r2SCAN meta-GGA run on Ti4NiBi2 intermetallic in I4/mcm finished: average net Bader charge per Ti atom = 1.05 e, average net Bader charge per Ni atom = -1.70 e, average net Bader charge per Bi atom = -1.25 e
r2SCAN meta-GGA run on yttrium gallium germanide YGaGe in I4_1md finished: average net Bader charge per Y atom = 1.60 e, average net Bader charge per Ga atom = -0.49 e, average net Bader charge per Ge atom = -1.11 e
r2SCAN+rVV10 run on AgS4Se2Ta2 in C2/m finished: average net Bader charge per Ag atom = 0.39 e, average net Bader charge per Ta atom = 2.02 e, average net Bader charge per Se atom = -0.58 e, average net Bader charge per S atom = -0.82 e
r2SCAN+rVV10 run on lead zinc bromide PbZn2Br6 in C2/c finished: average net Bader charge per Pb atom = 1.21 e, average net Bader charge per Zn atom = 1.03 e, average net Bader charge per Br atom = -0.54 e